Simulation summary

Calculations on HfFe2Pd9 (space group P4/mmm) (+2% biaxial strain in the (110) plane) with DFT-HSE06 yield a net spin moment of 0.8 μB/atom.